Within DFT (PBEsol), the band of the Si-O stretch of O bonded to Hf and Si (mixed with the symmetric Hf-O stretch of O bonded to Hf and Si; the higher in wavenumber of 2 such; one mode per cell) at the reacting site after the step O-H* + O-HfCl3* → (O)2HfCl2* + HCl (earlier: HfCl4 binds at O-H and loses Cl as HCl) on SiO₂ (amorphous, surface OH: 4.1 nm⁻²) (computational cell 1.5 nm² in area) (remark: one small patch, and a learned potential made the glass; the product may have lower forms) is found to have a mean length of the bonds involved in the stretch of 1.628 angstrom.
The band of the antisymmetric Si-Cl stretch of Cl bonded to Si (one mode per cell) at the reacting site after the step SiHCl3(g) → SiHCl2* + Cl* (at two bonded surface atoms (bare Si and bare Si)) on otherwise H-covered Si(110) (1.3 nm² cell) was studied in rev-vdW-DF2 (remark: the product may have lower forms), where its mean length of the bonds involved in the stretch equals 2.071 angstrom.